First-principles data

| Crystal | Symmetry | Functional | ΔEf [eV per atom] |
|---|---|---|---|
| NiNb2S4TeSe | P-1 | rVV10 | -0.8 |